First-principles data

Ag3GaSc4 (R-3m) was studied in DFT (r2SCAN), where its calculated band gap equals 0.00 eV.